α-cristobalite SiO2(101) with 4.9 single silanols per nm², band of the Hf-O stretch of OH bonded to Hf (mixed with the antisymmetric Hf-O stretch of O bonded to two Hf; one mode per cell) at the reacting site after the step Hf-O-H* + HfCl4 → Hf-O-HfCl3* + HCl (earlier: HfCl4 binds at O-H and loses Cl as HCl, then H2O replaces the grafted group's Cl with OH, releasing HCl (three times)), 1.6 nm² cell by rev-vdW-DF2 (remark: the product may have lower forms) => mean bond length ⟨r⟩ of the stretching bonds 1.971 Å
β-Si3N4(0001) (NH2: 6.0 nm⁻², NH: 6.0 nm⁻²), band of the C-C stretch of CH3 bonded to C (mixed with the N-C stretch of CH2 bonded to C and N; Si-N stretch of NH bonded to Hf and Si; the lower in wavenumber of 2 such; 2 modes per cell) at the reacting site after the step N-H* + Hf(NEtMe)4 → N-Hf(NEtMe)3* + HNEtMe, cell area 1.5 nm² by r2SCAN+rVV10 (remark: the product may have lower forms) => mean bond length ⟨r⟩ of the stretching bonds 1.528 Å, longitudinal Cartesian force constant between the bonded atoms 17.1 eV/Å², assigned motion's contribution to the vibrational band 22 %